DFT (PBEsol) gives a nitrogen atom occupying a sulfur lattice site (site 3 of 4) in Ca2GeS4 in P21 (1 in 16) (remark: doubtful) a theoretical widest gap near the Fermi level of 1.101 eV.